Simulation summary

mTASK predicts that CMgZn (R-3m, No. 166) (2 + 2 superlattice) has an average electron effective mass of 0.04 m₀. HSE06 gives PbPdPtYb (P4/mmm, No. 123) (1 + 1 superlattice) (remark: doubtful: it includes the strain energy of another functional's geometry) a heat of formation of -0.52 eV per atom. PET-OMat-S (machine-learned potential) predicts that TaWRh4Ni2 (Amm2) (1 + 1 superlattice) has an elastic Debye temperature θD of 406.4 K. OFR2 gives Mn3RhTi4 (P4/mmm, No. 123) a heat of formation of -0.45 eV per atom.